Simulation summary

## a 3-atom Cu cluster on hydroxylated α-Al2O3(0001), with 15.3 bridging OH per nm², lowest heaped or upright form
r2SCAN+rVV10 results
shortest Cu-Cu distance within the cluster: 2.26 Å
shortest distance to a surface O atom: 1.91 Å
net Bader charge on the cluster: -0.02 e
net Hirshfeld spin moment on the cluster: 0.9 μB
adhesion energy against the free cluster frozen in this shape (positive if bound): 2.04 eV